crystal, system, method, remark, change in the ferromagnetic slab's spin moment on coating [μB per molecule]
adsorbate-free Ni(111) surface, "ordered monolayer of the amine C6H7N (R-NH2 → RNH2*, R = phenyl), packing density 3.85 molecules/nm², 2 per supercell", BEEF-vdW on rev-vdW-DF2 geometries, not checked against measurements; uncertain by about 0.2 μB, -0.2